Computed values

interstitial H in non-crystalline Ga-Zn oxide of metal ratio Ga:Zn = 1:5 (Fermi level at the conduction band edge, relative to ½H2) was studied in DD-PBE0 (remark: a learned potential made the glass; not checked against measurements), where its standard deviation over samples of the formation energy at the most stable site (charge +1) equals 0.20 eV.